Calculated properties

C₂HfNb (R3̄m); PET-OMat-S (machine-learned potential); atomic volume: 11.9 Å³/atom